Crystal & Case & Theory & Remark & Ground-state intrinsic atomic orbital charge q$_{IAO}$ of Si [e] \\
\hline
SiO$_2$/Si(001) (biaxial strain: 1.5%, compressive) & Si atom (bonded to 3 Si at 2.31 to 2.37 Å; 0.0 Å from the defect's centre; 0.7 Å into the Si from the interface) at a Si dangling bond (backed by three Si, a centre of the Pb family) (charge -1; 0.7 Å into the Si from the interface) in a stack & DFT-HSE06 & one small model of the interface & -0.31 \\
HfO$_2$/SiO$_2$ doped with La on (001)-oriented Si & Si atom (bonded to 1 O at 1.66 Å and 2 Si at 2.34 Å; 0.0 Å from the defect's centre; 0.5 Å into the Si from the Si/SiO2 interface at the channel's upper face) at a Si dangling bond (backed by two Si and one O) (charge 0; spin moment 1 μB; 0.5 Å into the Si from the Si/SiO2 interface at the channel's upper face) in a stack & DFT-HSE06 & one small model of the interface & 0.53 \\